Calculated properties

crystal, symmetry, case, functional, remark, result
non-crystalline InGaZnO4, -, "In atom (bonded to 5 O; 3.67 Å from the defect) at an O vacancy holding one H (charge -1; as H on metal; the missing O was bonded to 2 Ga and 1 Zn; nearest metals Zn at 1.6 Å, Ga at 1.8 Å, Ga at 1.9 Å, Zn at 3.2 Å and In at 3.3 Å)", r2SCAN, "not checked against measurements; a learned potential made the glass; it may ionize in a larger cell; metals trap two of the electrons, and in HSE06 such forms are almost never as stable as charge +1; without the cell's charged background, about 0.2 eV higher per unit of positive charge; with the core hole its sign may differ", In 1s XPS binding energy shift (initial-state approximation) referenced to the mean of all In sites in the defect-free film -0.38 eV; initial-state In 1s core-level binding energy shift relative to the same atom in the defect-free structure 0.04 eV
substitutional phosphorus impurity on a host site 4.5 Å below the stepped (211) face of rhodium, -, -, rev-vdW-DF2, -, height of P relative to the top atomic plane of the clean surface -4.65 Å; off-centre displacement of the phosphorus atom 0.11 Å; closest phosphorus–rhodium contact distance 2.56 Å; Bader charge of the phosphorus atom -0.02 e; largest shift in a host atom's position 0.07 Å
a-HfO2 slab with 6.7 surface OH per nm², -, "dichlorobis(cyclopentadienyl)hafnium adsorbed on a full inhibitor layer of acetic acid (bound by AcOH + OH* → C2H3O2* + H2O; 6.7 per nm²), in-plane cell area 1.19 nm²", HSE06-D3(BJ)//r2SCAN+rVV10, not checked against measurements; one patch of a glass that a learned potential made, E_ads of the molecule (negative = bound) -0.98 eV
initially clean Si(111)-(2×2) adatom–rest-atom surface after adsorption of 3.9 H atoms per nm², -, "reaction 1/2 H2(g) → H(surface), 1.53 nm² slab cell", HSE06//r2SCAN+rVV10, r2SCAN+rVV10 missed its lab check on metals, mean reaction energy between zero coverage and this coverage -0.97 eV; mean reaction energy between 2.6 nm⁻² and this coverage -0.66 eV
indium(III) nitride, "P63mc, hexagonal", "hydrogen interstitial at the I1 intrinsic stacking fault on the (0001) plane, in the q = +1 charge state", r2SCAN, -, "Bader charge on H at the most stable fault site 0.23 e; nearest-neighbour distance of H at the lowest-energy site in the fault 1.017 Å; net atomic charge of H from Bader analysis, far from the fault 0.23 e; shortest interatomic distance to H at a site far from the fault 1.017 Å"
MoO2Cl2* → MoO2Cl* + Cl* on Mo(321), -, -, r2SCAN+rVV10//rev-vdW-DF2, "the same calculation in rev-vdW-DF2 missed its lab check; it probably has a faster way to split; no saddle, as the path falls straight to the products", "E_max(proposed path) − E(adsorbed reactant) 0.18 eV; highest energy on the proposed pathway, relative to the vapor-phase reactant -6.64 eV"
a (111) superlattice of perovskite SrTiO3 and SrSnO3, -, "3 and 1 cation planes in turn, stress-free, space group C2/m", r2SCAN+rVV10, not checked against measurements, mean Sr–X distance (X = bonded atom) 2.736 Å; shortest Sr–X bond (X = any bonded atom) 2.550 Å; ECN of Sr 10.9; largest strontium shift from the ideal position 0.07 Å; mean Ti–X distance (X = bonded atom) 1.956 Å; shortest Ti–X bond (X = any bonded atom) 1.937 Å
the gas-phase dissociative ionization e⁻ + GaMe(nBu) → Ga(nBu)⁺ + CH3 + 2 e⁻, -, -, CCSD(T)//ωB97X-D3(BJ), not checked against measurements, thermochemical threshold Eth(0 K) 8.73 eV
gaseous Rh(hfac)(cod), -, "name: (1,5-cyclooctadiene)(hexafluoroacetylacetonato)rhodium", ωB97X-D3(BJ), -, "Hirshfeld charge of the rhodium atom 0.34 e; Hirshfeld charge on the hexafluoroacetylacetonato ligand -0.34 e; Hirshfeld charge on the 1,5-cyclooctadiene ligand 0.00 e"
single adatom of Co on the Cu(100) substrate capped with one pseudomorphic Ni layer, -, -, PBEsol, the added element's arrangement is assumed, shortest distance to an Ni atom at the most stable adsorption site 2.24 Å; had at the global-minimum site (zero at the clean surface's outermost atom) 1.23 Å; net atomic charge from Bader analysis at the most stable site 0.12 e; magnitude of the adatom's Hirshfeld magnetic moment (spin only) at the lowest-energy site 2.12 Bohr magnetons
Sc substituting for Ga paired with an N vacancy at the 180° domain wall on (10-10) in wurtzite GaN, -, "inversion boundary IDB* with zigzag structure, defect charge state +1, located at (0.333, 0.667, 0) and (-0.333, 0.333, 0) of the paraelectric parent cell, periodic wall area 99 Å² per defect, wall moved without bending", PBEsol on r2SCAN+rVV10 geometries, not checked against measurements, "barrier to domain-wall motion in the defect-free reference, same wall area 3.305 eV"
reaction SnH2(CF3)(g) + e⁻ → SnH(CF3)⁻(g) + H(g), -, -, CCSD(T)//ωB97X-D3(BJ), not checked against measurements, thermochemical threshold Eth(0 K) 0.11 eV
(10-14)[1-210] STGB in hcp Hf, -, -, RPBE, the same calculation in r2SCAN missed its lab check; may depend on the cell's size, γGB 0.775 J/m2
reaction Ru(EtCp)(dmpd)* → Ru(cyclo[C(CHCH3)CHCHCHCH])(dmpd)* + H* on Ru(0001) precovered with 0.6 dmpd per nm², -, "1.59 nm² cell, dmpd: 2,4-dimethylpentadienyl", optB88-vdW//rev-vdW-DF2, the same calculation in rev-vdW-DF2 missed its lab check on clean surfaces' barriers, "intrinsic activation energy of the surface step, from the adsorbed reactant 0.48 eV"
Zn3Ni2Ge, "Fd-3m, cubic", r2SCAN-optimized geometry, LAK + Boltzmann transport with a constant mean free path, the same calculation in r2SCAN missed its lab check, "ordinary Hall effect (OHE) coefficient at 295 K (weak field, negative for electrons) 2.32 ×10⁻¹⁰ m³/C"
non-crystalline HfO2 layer over a non-crystalline SiO2 underlayer, -, Hf atom (bonded to 6 O at 1.95 to 2.59 Å; 4.6 Å from the defect's centre; 1.7 Å into the amorphous HfO2 from the interface) at interstitial H (charge +1; 1.7 Å into the amorphous SiO2 from the interface) in a stack, PBEsol ΔSCF on HSE06 geometries, atoms' shifts narrowly missed their lab check; one small model of the interface; the frozen core made Hf's shifts 21% too large in test molecules, change in the same atom's Hf 4f binding energy on introducing the defect 0.29 eV; initial-state Hf 4f binding energy shift relative to the same atom in the defect-free structure 0.31 eV; final-state term of ΔEB(Hf 4f) relative to the same atom in the defect-free model -0.02 eV
a-C:H with a hydrogen content of 36 at.% (simulation cell C96H54), -, "one Kr atom, at the bottleneck of one simulation cell, centered 1.49 Å from the nearest atom of the unperturbed glass, shortest guest–host contact Kr···H 1.94 Å", r2SCAN+rVV10, not checked against measurements; the glass is a bond-switching model, "permeation energy barrier ΔE_perm (top of the easiest pathway through the glass, with the free gas as zero) 4.25 eV; diffusion barrier (highest point on the lowest-barrier path through the glass, relative to the lowest-energy site) 4.59 eV; zero-point energy (ZPE) correction to the energy barrier for permeation 0.03 eV"
the reaction B2* → 2 B* on Al/Sc-terminated Al3Sc(111), -, -, optB88-vdW//rev-vdW-DF2, the same calculation in rev-vdW-DF2 missed its lab check; the surface itself rearranges; an adsorbed atom has sunk below the surface; the saddle has no imaginary mode on a rigid slab, "intrinsic activation energy of the surface step, from the adsorbed reactant 2.67 eV"
the gas-phase dissociative ionization e⁻ + InHMe2 → InHMe⁺ + CH3 + 2 e⁻, -, -, PBE0-D3(BJ)//ωB97X-D3(BJ), not checked against measurements, thermochemical threshold Eth(0 K) 8.85 eV
NO* → N* + O* on the Si-terminated C49-TiSi2(021) surface (a < c < b), -, -, r2SCAN+rVV10//rev-vdW-DF2, not checked against measurements; the surface itself rearranges, "surface reaction energy ΔE, each adsorbate in its own cell -3.49 eV"
cyclo[CH2CH2CH2CH2CH2] adsorbed on Si-terminated ZrSi2(021) (axes c < a < b), -, -, rev-vdW-DF2, -, "ΔE_ZPE,ads 0 eV; net QTAIM charge on the adsorbate -0.07 e; adsorbate-induced work function change, one adsorbate per 0.92 nm² -0.24 eV; upper end of the adsorbate's harmonic vibrational spectrum 2993 1/cm"
LaScO3 in its perovskite form, -, "(001)-oriented film under +2% biaxial strain, space group P21/m", LDA, not checked against measurements, calculated band gap 3.9 eV
α-Al2O3, R-3c, "Br on O's site, net spin 0 μB at charge +1 and 1 μB at charge 0", HSE06, one charge is never the lowest (negative U); one vibration describes it poorly; from an extrapolated curve; such values missed their lab check, "HR factor, q = 0, starting at the q = +1 geometry 67"
hexagonal nickel nitride, -, r2SCAN-optimized geometry, LAK + Boltzmann transport with a constant mean free path, the same calculation in r2SCAN missed its lab check; so anisotropic that a polycrystal's value can lie far from the mean, Hall carrier density at 295 K from the absolute value of the average Hall coefficient 1.71 ×10²² cm⁻³; μH(295 K) per nm of mean free path 2.47 cm2/V·s